| crystal | symmetry | method | result |
|---|---|---|---|
| Rb2HgSeBr6 | I4/mmm | r2SCAN+rVV10 | conduction-band density-of-states effective mass 1.3 m_0; CB effective density of states at 300 K 3.6e+19 cm⁻³; energy separation between the two lowest conduction bands 0.83 eV; hole effective mass 0.76 m_0; density of states effective mass of holes 3.4 m_0; valence-band effective DOS at 300 K 1.6e+20 cm⁻³ |
| BaCu2SnSeS3 | P1 | r2SCAN+rVV10 | energy separation between the two highest valence bands 0.06 eV |
| Cd2SnSiP4 | I-4 | r2SCAN | modulus of rigidity 36.0 GPa; tensile modulus 92.8 GPa; Poisson's ratio 0.29; volumetric mass density 4.41 g/cm³; bulk modulus (K) 72.9 GPa; universal anisotropy index A^U 0.69 |
| YMnAl5 | P4/mmm | r2SCAN | compression modulus 80 GPa |
| CaCoF4 | I41/a | r2SCAN+U shifted to the HSE06 gap | real part of the refractive index at 589 nm with the electric field perpendicular to c 1.52; refractive index n_c at 589 nm 1.51 |
| Rb5GeP3 | Pnma | r2SCAN+rVV10 | elastic tensor component C11 37.7 GPa; elastic tensor component C12 14.0 GPa; elastic tensor component C13 10.3 GPa; elastic tensor component C22 36.1 GPa; elastic tensor component C23 16.7 GPa; elastic tensor component C33 30.0 GPa |
| Sr3Au2Al4 | C2/m | r2SCAN | closest Au–Al contact distance 2.54 Å; closest Sr–Au contact distance 3.30 Å; closest Sr–Al contact distance 3.36 Å |
| Na2Ce3Br8 | P1 | HSE06 | maximum absolute local magnetic moment on Ce (atomic-sphere integration) 1.44 Bohr magnetons |